Relaxed structures from a DFT study of Y on Al's site at the threading mixed (a+c) dislocation in AlN (P63mc)

They can include metastable forms and reference structures, such as a clean host or a free molecule. Learned potentials proposed many of the starting structures, and made any amorphous part.

The defect in the dipole's cell (Al335N336Y, charge +2), relaxed in r2SCAN:
672
Lattice="18.421 -18.8895 1.8583 18.7425 18.8895 -2.6399 0 0 9.9566" pbc="T T T"
N 16.708 11.731 -1.477
N 22.89 11.659 -1.546
Al 27.49 7.289 -1.357
N 19.828 11.694 -1.431
N 15.288 14.486 -1.381
Al 25.933 9.881 -1.256
N 18.453 14.412 -1.262
N 21.543 14.377 -1.291
Al 13.502 9.922 -1.144
Al 26.092 4.603 -0.965
Al 15.119 7.192 -0.995
Al 24.444 7.221 -1.045
Al 22.875 9.878 -0.991
Al 24.453 12.534 -1.021
N 17.283 17.139 -0.989
N 20.367 17.095 -0.993
Al 18.269 7.207 -0.877
Al 21.377 7.202 -0.893
Al 16.659 9.906 -0.941
Al 19.789 9.891 -0.889
Al 15.139 12.63 -0.939
Al 16.847 4.51 -0.79
Al 19.973 4.517 -0.753
Al 23.056 4.523 -0.809
Al 18.298 12.59 -0.803
Al 21.4 12.57 -0.827
Al 34.521 0.967 -0.669
Al 27.91 1.999 -0.723
Al 31.637 0.837 -0.62
Al 18.691 1.819 -0.567
Al 21.779 1.819 -0.577
Al 24.856 1.853 -0.629
Al 16.943 15.314 -0.618
Al 20.056 15.279 -0.59
Al 29.556 -0.571 -0.494
Al 23.587 -0.883 -0.355
Al 26.646 -0.82 -0.351
N 32.1 4.836 -0.406
Al 18.889 18.001 -0.294
Al 25.458 -3.582 -0.084
Al 9.435 0.453 -0.076
N 30.4 -4.295 0.007
Al 6.541 0.777 0.046
Al 3.484 0.864 0.047
Y 30.733 3.18 0.049
N 7.091 4.41 -0.02
Al 28.646 -3.51 0.149
Al 27.189 -6.272 0.205
Al 13.181 -3.669 0.228
N 8.838 7.092 0.306
Al 5.428 3.534 0.379
N 10.376 4.262 0.482
N 27.48 7.24 0.52
N 10.412 9.906 0.47
Al 30.361 -6.159 0.565
N 8.711 -4.65 0.626
Al 8.617 3.428 0.598
N 25.903 9.885 0.627
Al 11.767 -6.345 0.704
Al 7.195 6.2 0.699
N 11.971 7.106 0.659
N 7.168 -7.261 0.794
N 29.164 4.608 0.802
N 24.444 7.206 0.842
N 13.525 9.932 0.773
N 32.614 -1.622 0.875
N 26.108 4.551 0.91
N 15.136 7.183 0.918
N 22.857 9.887 0.901
N 24.406 12.564 0.865
Al 10.258 -8.981 0.986
Al 10.266 -3.848 0.987
N 13.688 4.404 0.968
Al 10.365 6.113 1.047
Al 29.073 6.479 1.011
N 18.283 7.201 1.026
N 21.384 7.197 1.002
N 16.669 9.914 0.966
N 19.785 9.9 1.01
N 15.154 12.658 0.969
Al 32.203 -3.466 1.086
N 16.87 4.49 1.118
N 19.996 4.502 1.148
N 23.076 4.506 1.084
Al 27.478 9.03 1.061
N 18.282 12.615 1.1
N 21.368 12.595 1.069
Al 8.739 -6.392 1.201
N 5.808 -4.568 1.159
N 34.495 1.007 1.23
N 27.971 1.925 1.159
Al 11.942 8.956 1.205
N 31.44 1.235 1.262
N 12.505 1.607 1.328
N 15.617 1.76 1.318
N 18.719 1.8 1.336
N 21.812 1.803 1.324
N 24.899 1.825 1.272
N 20.001 15.317 1.311
N 16.896 15.351 1.286
N 29.554 -0.637 1.38
Al 13.563 6.248 1.423
Al 26.006 6.351 1.368
Al 24.414 8.992 1.392
Al 13.522 11.759 1.369
N 7.781 -1.961 1.491
N 20.539 -0.905 1.547
N 23.619 -0.9 1.545
N 26.673 -0.848 1.546
Al 12.169 3.433 1.544
Al 27.625 3.699 1.531
Al 15.083 9.007 1.465
Al 22.907 11.656 1.542
N 4.707 -1.834 1.593
N 11.316 -1.332 1.626
N 14.358 -0.993 1.633
N 17.451 -0.915 1.573
Al 34.251 -0.834 1.583
Al 16.725 6.307 1.605
Al 19.851 6.309 1.649
Al 22.943 6.309 1.573
Al 18.228 9.004 1.587
Al 21.337 8.989 1.565
Al 16.696 11.71 1.592
Al 19.827 11.683 1.649
N 18.83 18.046 1.604
N 22.319 -14.391 1.698
N 19.218 -14.338 1.702
Al 7.371 -3.74 1.72
N 22.359 -3.619 1.749
Al 15.332 3.579 1.723
Al 24.631 3.637 1.693
N 33.298 3.741 1.74
Al 15.264 14.432 1.68
N 16.221 -14.255 1.819
N 19.258 -3.608 1.759
N 25.49 -3.602 1.825
Al 31.313 -0.641 1.822
N 9.409 0.485 1.787
Al 18.464 3.612 1.788
Al 21.564 3.612 1.777
Al 18.435 14.383 1.813
Al 21.531 14.355 1.792
Al 18.836 -17.989 1.922
N 20.932 -11.686 1.858
N 24.078 -11.742 1.927
N 17.845 -11.631 1.943
N 19.438 -8.985 1.947
N 22.553 -9.023 1.933
N 20.95 -6.315 1.878
N 24.073 -6.328 1.927
N 16.184 -3.626 1.862
N 6.548 0.818 1.935
N 3.496 0.895 1.946
Al 26.466 0.97 1.932
Al 29.514 1.184 1.936
N 17.856 -6.295 1.955
Al 4.379 -3.642 1.971
N 28.664 -3.514 2.046
Al 14.133 0.835 2.011
Al 17.207 0.899 1.998
Al 20.293 0.907 1.991
Al 23.38 0.914 1.97
Al 33.064 1.938 2.022
N 30.094 4.06 2.007
N 25.697 -9.038 2.064
N 16.36 -8.95 2.11
N 27.22 -6.281 2.115
N 13.154 -3.75 2.095
Al 17.27 17.105 2.086
Al 20.347 17.067 2.084
Al 20.737 -15.3 2.197
N 14.796 -11.54 2.195
N 14.786 -6.324 2.176
Al 19.026 -1.799 2.216
Al 22.106 -1.804 2.202
Al 25.187 -1.781 2.225
Al 28.258 -1.7 2.239
Al 11.17 0.524 2.173
Al 17.698 -15.26 2.264
Al 15.954 -1.817 2.283
Al 9.479 -1.481 2.33
Al 6.33 -1.016 2.271
Al 3.227 -0.926 2.321
N 5.439 3.571 2.286
Al 19.378 -12.576 2.428
Al 22.473 -12.62 2.414
N 13.276 -8.943 2.439
Al 20.822 -4.507 2.384
Al 23.938 -4.51 2.417
Al 12.902 -1.96 2.39
Al 14.78 -15.117 2.512
Al 20.986 -9.902 2.502
Al 19.412 -7.193 2.519
Al 22.51 -7.217 2.498
N 30.411 -6.15 2.487
Al 17.75 -4.494 2.452
N 8.626 3.433 2.487
Al 16.327 -12.504 2.59
Al 17.908 -9.863 2.598
Al 24.105 -9.939 2.557
Al 25.646 -7.214 2.614
N 11.714 -6.326 2.583
Al 14.724 -4.534 2.648
Al 27.108 -4.45 2.578
Al 8.184 1.591 2.644
Al 5.101 1.742 2.646
Al 2.019 1.798 2.643
Al 31.82 4.679 2.571
N 7.22 6.221 2.608
N 11.734 -11.568 2.665
Al 16.356 -7.177 2.682
Al 27.248 -9.96 2.758
N 10.137 -3.65 2.761
N 8.855 8.925 2.816
Al 14.861 -9.805 2.859
N 10.207 -8.978 2.865
Al 28.8 -7.142 2.878
N 28.959 6.437 2.88
N 27.419 9.007 2.943
Al 13.337 -12.405 2.997
Al 13.301 -7.175 3.003
N 32.16 -3.442 2.97
Al 7.094 4.371 3.043
N 10.42 6.118 2.969
N 8.683 -6.351 3.08
Al 11.7 -4.534 3.095
Al 30.43 -4.331 3.092
N 11.976 8.95 3.121
Al 11.801 -9.811 3.261
N 13.591 6.236 3.334
N 25.947 6.316 3.254
N 24.376 8.971 3.281
N 13.547 11.775 3.285
N 12.149 3.446 3.436
N 27.547 3.68 3.377
Al 8.808 7.077 3.367
N 15.1 9.009 3.375
N 22.889 11.659 3.432
Al 10.262 -7.222 3.451
N 34.195 -0.779 3.479
Al 29.067 4.703 3.549
N 16.722 6.295 3.51
N 19.83 6.291 3.549
N 22.904 6.281 3.468
N 18.227 9.004 3.49
N 21.319 8.981 3.461
Al 10.382 9.893 3.532
N 16.709 11.731 3.499
N 19.827 11.696 3.548
N 7.27 -3.658 3.586
N 15.312 3.559 3.629
N 24.577 3.596 3.586
Al 10.425 4.29 3.568
Al 27.472 7.29 3.631
N 15.291 14.486 3.594
Al 8.828 -4.61 3.743
N 31.269 -0.578 3.68
N 18.434 3.587 3.691
N 21.524 3.579 3.676
Al 11.952 7.112 3.72
Al 25.93 9.881 3.724
N 18.45 14.417 3.718
N 21.542 14.377 3.687
N 18.836 -17.953 3.824
N 26.458 0.952 3.836
N 29.553 1.351 3.802
Al 13.502 9.921 3.835
Al 7.217 -7.244 3.891
N 4.309 -3.598 3.863
N 14.107 0.801 3.906
N 17.174 0.866 3.897
N 20.257 0.874 3.892
N 23.347 0.879 3.871
N 32.999 2.005 3.889
Al 24.436 7.22 3.933
Al 32.636 -1.703 3.987
N 11.151 0.556 4.048
Al 13.663 4.446 4.029
Al 26.068 4.594 4.016
Al 15.118 7.191 3.984
Al 16.66 9.906 4.036
Al 22.873 9.879 3.988
Al 24.452 12.534 3.957
Al 15.141 12.629 4.034
N 20.365 17.096 3.986
N 17.275 17.154 3.992
N 20.725 -15.273 4.1
N 18.988 -1.833 4.115
N 22.075 -1.835 4.103
N 25.167 -1.809 4.126
N 28.243 -1.703 4.125
Al 18.267 7.207 4.101
Al 21.373 7.203 4.085
Al 19.788 9.892 4.089
N 17.622 -15.234 4.164
N 15.914 -1.857 4.179
N 9.422 -1.381 4.233
N 6.268 -0.963 4.173
N 3.165 -0.88 4.221
Al 16.845 4.51 4.188
Al 19.968 4.517 4.226
Al 23.043 4.524 4.171
Al 18.296 12.593 4.175
Al 21.4 12.571 4.151
N 19.357 -12.565 4.325
N 22.477 -12.598 4.317
Al 5.823 -4.591 4.256
N 17.707 -4.527 4.346
N 20.795 -4.53 4.284
N 23.929 -4.527 4.325
N 12.882 -2.015 4.269
Al 34.479 0.96 4.33
Al 31.402 1.203 4.319
Al 24.852 1.851 4.348
Al 27.902 2.039 4.281
N 20.975 -9.897 4.402
N 19.384 -7.207 4.416
N 22.502 -7.223 4.402
Al 12.505 1.674 4.399
Al 15.597 1.791 4.393
Al 18.69 1.818 4.412
Al 21.777 1.819 4.401
Al 16.938 15.322 4.358
Al 20.055 15.28 4.388
N 16.275 -12.519 4.482
N 17.875 -9.871 4.491
N 24.115 -9.931 4.464
N 25.661 -7.218 4.526
N 14.662 -4.573 4.532
N 27.121 -4.463 4.493
Al 29.552 -0.514 4.478
N 8.131 1.653 4.535
N 1.961 1.839 4.541
N 5.053 1.787 4.545
N 31.705 4.583 4.498
Al 17.368 -17.05 4.555
N 16.307 -7.201 4.572
Al 7.73 -2.036 4.59
Al 20.51 -0.891 4.624
Al 23.587 -0.885 4.624
Al 26.648 -0.82 4.626
N 14.804 -9.837 4.747
Al 4.68 -1.867 4.671
Al 11.289 -1.208 4.722
Al 14.343 -0.949 4.709
Al 17.43 -0.892 4.651
Al 18.887 18.003 4.685
Al 19.225 -14.372 4.787
Al 22.334 -14.419 4.774
N 28.836 -7.148 4.797
Al 19.24 -3.594 4.838
Al 22.332 -3.606 4.822
Al 33.336 3.708 4.758
Al 16.168 -14.308 4.945
N 13.237 -12.431 4.88
Al 20.94 -11.701 4.937
N 13.241 -7.209 4.886
Al 16.181 -3.599 4.947
Al 25.458 -3.582 4.896
Al 9.435 0.454 4.902
Al 24.072 -11.755 4.996
Al 17.86 -11.658 5.027
Al 19.442 -8.988 5.028
Al 22.544 -9.023 5.008
Al 17.857 -6.286 5.04
Al 20.937 -6.307 4.956
Al 24.051 -6.318 5
N 11.615 -4.615 4.965
N 30.405 -4.298 4.989
Al 6.54 0.778 5.024
Al 3.48 0.865 5.026
N 7.086 4.41 4.958
N 11.739 -9.835 5.142
Al 25.676 -9.041 5.132
Al 28.65 -3.502 5.125
Al 16.378 -8.959 5.205
Al 27.19 -6.27 5.185
Al 13.18 -3.67 5.207
Al 14.828 -11.6 5.31
N 10.201 -7.256 5.33
Al 14.807 -6.301 5.272
N 8.836 7.092 5.285
Al 5.42 3.535 5.356
N 29.033 4.628 5.432
N 10.41 9.905 5.448
Al 13.319 -8.948 5.531
Al 30.361 -6.161 5.544
N 10.374 4.263 5.459
N 27.447 7.262 5.503
N 8.71 -4.65 5.604
Al 8.615 3.428 5.575
N 11.969 7.105 5.638
N 25.899 9.891 5.609
Al 11.766 -6.347 5.683
Al 7.192 6.2 5.677
Al 11.797 -11.547 5.797
N 7.166 -7.261 5.772
Al 30.582 3.763 5.824
N 24.429 7.212 5.82
N 13.525 9.928 5.751
N 24.404 12.567 5.844
N 32.624 -1.624 5.888
N 13.687 4.403 5.946
N 26.084 4.56 5.904
Al 29.037 6.436 5.889
N 15.135 7.181 5.896
N 16.671 9.908 5.943
N 22.854 9.889 5.88
N 15.161 12.638 5.943
Al 10.252 -8.985 5.965
Al 10.265 -3.85 5.966
Al 10.364 6.112 6.024
N 18.281 7.2 6.005
N 21.379 7.198 5.981
Al 27.474 9.036 6.045
N 19.783 9.9 5.989
N 21.367 12.596 6.047
N 5.808 -4.568 6.137
Al 32.202 -3.476 6.055
N 16.869 4.489 6.096
N 19.993 4.502 6.126
N 23.066 4.508 6.065
N 18.282 12.614 6.078
Al 8.738 -6.392 6.179
N 34.448 1.035 6.241
N 31.352 1.453 6.208
N 24.888 1.827 6.247
N 27.959 1.966 6.188
Al 11.941 8.954 6.183
N 29.535 -0.552 6.347
N 12.504 1.606 6.306
N 15.616 1.76 6.297
N 18.717 1.799 6.314
N 21.809 1.802 6.302
Al 25.991 6.365 6.346
Al 13.523 11.754 6.346
N 16.894 15.349 6.265
N 20.001 15.317 6.289
Al 13.562 6.247 6.402
Al 15.083 9.005 6.443
Al 24.41 8.996 6.369
N 17.296 -17.008 6.452
N 7.781 -1.961 6.47
N 20.538 -0.907 6.525
N 23.618 -0.9 6.523
N 26.669 -0.843 6.519
Al 12.168 3.433 6.522
Al 27.643 3.759 6.464
Al 21.335 8.99 6.543
Al 22.906 11.657 6.521
N 4.707 -1.834 6.571
N 11.316 -1.333 6.605
N 14.358 -0.994 6.611
N 17.45 -0.917 6.552
Al 34.248 -0.813 6.577
Al 16.724 6.306 6.583
Al 19.849 6.308 6.628
Al 22.936 6.31 6.553
Al 18.229 9.002 6.566
Al 16.7 11.701 6.571
Al 19.827 11.682 6.627
N 18.83 18.046 6.584
N 22.305 -14.392 6.677
N 19.178 -14.344 6.682
Al 7.371 -3.74 6.699
N 19.256 -3.612 6.737
N 22.358 -3.62 6.727
Al 31.301 -0.593 6.701
Al 15.332 3.578 6.701
Al 24.621 3.636 6.669
N 33.34 3.82 6.661
Al 15.276 14.398 6.658
N 16.106 -14.277 6.821
N 20.921 -11.69 6.836
N 16.183 -3.628 6.84
N 25.49 -3.599 6.804
N 9.409 0.484 6.765
Al 18.462 3.611 6.766
Al 21.56 3.611 6.756
Al 18.436 14.381 6.79
Al 21.531 14.355 6.771
Al 18.825 -17.987 6.905
N 24.074 -11.742 6.905
N 17.819 -11.646 6.919
N 19.429 -8.992 6.925
N 22.55 -9.024 6.911
N 17.85 -6.304 6.934
N 20.947 -6.318 6.856
N 24.073 -6.328 6.905
Al 4.379 -3.642 6.949
N 6.547 0.818 6.913
N 3.494 0.894 6.924
Al 23.377 0.914 6.947
Al 26.461 0.977 6.893
Al 29.551 1.272 6.94
N 25.696 -9.037 7.042
N 28.671 -3.493 7.017
Al 14.133 0.834 6.989
Al 17.206 0.898 6.976
Al 20.291 0.905 6.969
Al 33.005 2.037 6.988
N 16.341 -8.974 7.092
N 27.222 -6.276 7.094
N 13.154 -3.752 7.074
Al 17.273 17.1 7.067
Al 20.348 17.065 7.062
Al 17.635 -15.261 7.237
Al 20.715 -15.298 7.172
N 14.749 -11.614 7.189
N 14.784 -6.33 7.155
Al 19.025 -1.801 7.194
Al 22.106 -1.805 7.18
Al 25.188 -1.778 7.203
Al 28.265 -1.67 7.201
Al 6.329 -1.016 7.249
Al 11.17 0.523 7.151
Al 15.954 -1.819 7.261
Al 9.479 -1.481 7.308
Al 3.226 -0.927 7.299
N 5.441 3.57 7.263
Al 19.363 -12.58 7.405
Al 22.467 -12.621 7.392
N 13.268 -8.954 7.413
Al 17.748 -4.5 7.43
Al 20.822 -4.509 7.362
Al 23.939 -4.509 7.395
Al 12.901 -1.961 7.368
Al 20.982 -9.904 7.48
Al 24.104 -9.939 7.535
Al 19.409 -7.197 7.497
Al 22.509 -7.218 7.476
N 30.409 -6.156 7.465
N 8.626 3.432 7.464
Al 16.307 -12.529 7.58
Al 17.9 -9.874 7.577
Al 25.648 -7.212 7.591
N 11.715 -6.329 7.562
Al 14.723 -4.538 7.627
Al 27.115 -4.438 7.552
Al 8.184 1.591 7.622
Al 5.1 1.742 7.623
Al 2.017 1.8 7.618
N 30.496 3.802 7.648
N 7.221 6.221 7.586
N 11.727 -11.565 7.657
Al 27.247 -9.961 7.736
Al 16.349 -7.191 7.66
N 10.137 -3.652 7.74
Al 32.067 4.756 7.748
Al 14.837 -9.841 7.833
N 10.206 -8.98 7.845
N 28.973 6.448 7.782
N 8.856 8.925 7.794
Al 13.27 -12.502 7.934
Al 28.799 -7.143 7.857
N 32.18 -3.502 7.937
N 10.421 6.118 7.947
N 27.427 9.009 7.928
Al 13.301 -7.184 7.98
Al 7.095 4.37 8.021
N 8.683 -6.351 8.058
Al 11.7 -4.536 8.074
Al 30.434 -4.339 8.069
N 11.976 8.95 8.1
Al 11.799 -9.815 8.25
N 25.96 6.323 8.232
N 13.591 6.236 8.312
Al 8.808 7.077 8.345
N 24.379 8.971 8.258
N 13.546 11.776 8.263
Al 10.261 -7.223 8.428
N 12.149 3.446 8.414
N 27.653 3.743 8.403
Al 29.14 4.775 8.41
N 22.911 6.281 8.448
N 15.1 9.009 8.353
N 21.321 8.98 8.439
N 34.187 -0.781 8.469
Al 10.427 4.29 8.547
N 16.723 6.295 8.488
N 19.833 6.291 8.528
N 18.228 9.004 8.469
Al 10.383 9.893 8.511
N 7.27 -3.658 8.564
N 31.256 -0.734 8.556
N 15.313 3.56 8.608
N 24.604 3.598 8.562
Al 8.828 -4.61 8.722
N 18.437 3.588 8.67
N 21.532 3.581 8.656
Al 11.952 7.112 8.698
N 18.828 -17.954 8.805
N 4.309 -3.598 8.841
N 26.455 0.957 8.795
N 29.624 1.281 8.848
Al 7.215 -7.241 8.87
Al 32.652 -1.81 8.907
N 14.107 0.802 8.884
N 17.175 0.867 8.875
N 20.258 0.875 8.871
N 23.351 0.883 8.85
N 32.976 2.029 8.9
N 11.151 0.556 9.027
Al 13.664 4.446 9.008
N 20.732 -15.273 9.073
N 17.648 -15.23 9.13
N 18.989 -1.831 9.093
N 22.075 -1.833 9.081
N 25.165 -1.806 9.105
N 28.225 -1.711 9.092
Al 5.822 -4.59 9.235
N 12.883 -2.014 9.247
N 15.915 -1.855 9.157
N 9.423 -1.381 9.211
N 6.268 -0.963 9.151
N 3.165 -0.881 9.199
N 19.364 -12.561 9.301
N 22.479 -12.598 9.294
N 17.709 -4.524 9.323
N 20.796 -4.528 9.262
N 23.93 -4.526 9.303
N 20.978 -9.896 9.38
N 24.116 -9.931 9.442
N 19.387 -7.203 9.393
N 22.503 -7.222 9.38
Al 12.505 1.674 9.377
Al 15.598 1.791 9.371
Al 17.359 -17.038 9.521
N 16.296 -12.497 9.465
N 17.881 -9.863 9.468
N 16.31 -7.194 9.547
N 25.661 -7.218 9.504
N 14.663 -4.57 9.51
N 27.12 -4.465 9.468
N 8.132 1.653 9.513
N 1.968 1.841 9.518
N 5.055 1.787 9.522
Al 7.73 -2.036 9.569
Al 4.68 -1.867 9.649
Al 17.431 -0.891 9.629
Al 20.511 -0.889 9.602
N 14.809 -9.818 9.713
Al 11.29 -1.207 9.7
Al 14.344 -0.948 9.687
Al 19.241 -14.37 9.761
Al 22.339 -14.419 9.75
N 13.255 -12.42 9.803
N 28.836 -7.147 9.776
Al 19.241 -3.592 9.815
Al 22.332 -3.604 9.8
Al 16.217 -14.294 9.887
Al 20.946 -11.699 9.914
N 13.243 -7.205 9.863
Al 20.939 -6.305 9.934
N 11.616 -4.613 9.943
Al 16.182 -3.597 9.925
Al 24.073 -11.755 9.974
Al 17.875 -11.647 10.01
Al 19.447 -8.984 10.007
Al 22.546 -9.022 9.986
Al 17.859 -6.282 10.017
Al 24.052 -6.317 9.978
N 11.749 -9.828 10.127
Al 25.676 -9.041 10.11
Al 16.384 -8.95 10.178
Al 14.809 -6.298 10.249
Al 14.84 -11.574 10.267
N 10.202 -7.254 10.307
Al 13.328 -8.941 10.513
Al 11.822 -11.551 10.742
N 17.316 -16.996 11.42
